HfO2 (Pca21), Ta on Hf's site next to Zr on Hf's site, charge 0, spin 1/2, about C1 symmetry, nucleus: Ta with 7 O at 2.02 to 2.26 Å, part of the defect and with the most spin / PBEsol on HSE06 geometries (remark: transition-metal guests' couplings missed their lab check; the electron may be partly the host's own; the orbital term is left out, and may be large; the isotropic part lacks core polarization) / tantalum-181 axial hyperfine constant (A∥ − a)/2: -66.6 MHz